Calculated properties

Crystal & Symmetry & Method & Calculated excess of a free layer's least direct gap over its band gap [eV] & Depth of a free layer's highest filled level below the vacuum's [eV] & Step in the vacuum level across a free layer [eV] & Calculated excess of a free layer's band gap over the crystal's [eV] & Net moment of a free layer [μB per nm²] \\
\hline
rhombohedral Ge2 La1 Sb1 Se6 & R3 & rev-vdW-DF2 & 0.32 & 5.99 & 0.00 & 0.23 & 0 \\
tetragonal Bi2 O1 S2 & P4/nmm & rev-vdW-DF2 & 0.00 & 5.28 & 0.00 & 0.06 & 0 \\
rhombohedral Cl1 Lu1 O1 & R-3m & r²SCAN+D4 & 0.45 & 8.22 & 0.00 & 0.11 & 0 \\
Cd(NH3)I2 & R3m & optB86b-vdW & 0.00 & 5.07 & 3.39 & -0.53 & 0 \\